Q: What does DD-PBE0 on HSE06 geometries give for the C_{O}-Ta_{Hf} complex in o-HfO₂ (Pca2₁) (charge 0, spin 1/2, on the O site with 3 Hf at a mean 2.10 Å, about C1 symmetry, nucleus: O with 3 Hf at 2.03 to 2.13 Å, 2.91 Å from the atom with the most spin) (remark: this charge is never the stable one; the electron may be partly the host's own)?
A: The ¹⁷O isotropic hyperfine coupling constant is -8.62 MHz, the uniaxial hyperfine constant b of the oxygen-17 nucleus (A∥ = a + 2b) is -2.78 MHz, the nuclear quadrupole coupling constant of ¹⁷O is 1.76 MHz and the Voronoi spin population of the atom is 0.017 electrons.